{"formula": "amorphous In-Zn oxide (In:Zn = 5:1)", "case": "In atom (bonded to 5 O at 2.07 to 2.23 Å), defect-free, quenched sample 5", "xc": "LAK on r²SCAN geometries", "remark": "such values missed their lab check, which had only other elements; a learned potential made the glass", "indium-115 quadrupolar coupling C_Q [MHz]": -147}
{"formula": "amorphous In-Ga-Zn-O (In:Ga:Zn = 2:3:1)", "case": "In atom (bonded to 5 O; 3.90 Å from the defect) at an O vacancy with one H 2.5 Å away (charge -1; as H on metal; the missing O was bonded to 2 Ga and 1 Zn; the metals nearest to the vacant site are Ga at 1.4 Å, Zn at 1.6 Å, Ga at 2.9 Å, Ga at 3.4 Å and Zn at 3.4 Å)", "xc": "r2SCAN meta-GGA", "remark": "such values missed their lab check, which had only other elements; a learned potential made the glass; metals trap two of the electrons, and in HSE06 such forms are almost never as stable as charge +1", "indium-115 quadrupolar coupling C_Q [MHz]": 124, "asymmetry ηQ of the quadrupole coupling tensor": 0.58}
{"formula": "amorphous In-Ga-Zn-O (In:Ga:Zn = 10:1:1)", "case": "In atom (bonded to 6 O; 3.70 Å from the defect) at an O vacancy holding one H (charge +1; as H on metal; the missing O was bonded to 2 Ga and 1 Zn; nearest metals Ga at 1.8 Å, Zn at 1.9 Å, Ga at 2.8 Å, Ga at 3.2 Å and In at 3.5 Å)", "xc": "HSE06 on r²SCAN geometries", "remark": "such values missed their lab check, which had only other elements; a learned potential made the glass", "indium-115 quadrupolar coupling C_Q [MHz]": 177}
{"formula": "amorphous ternary oxide containing indium and zinc in a mole ratio of 2 to 1", "case": "In atom (bonded to 5 O and 1 H; to 6 O without the defect; 1.87 Å from the defect) at an O vacancy holding one H (charge +1; as H on metal; the missing O was bonded to 3 In; nearest metals In at 1.7 Å, In at 2.0 Å, In at 3.3 Å, Zn at 3.5 Å and In at 3.6 Å)", "xc": "r2SCAN meta-GGA", "remark": "such values missed their lab check, which had only other elements; a learned potential made the glass; includes a lasting rearrangement of the glass", "indium-115 quadrupolar coupling C_Q [MHz]": -66, "asymmetry ηQ of the quadrupole coupling tensor": 0.62}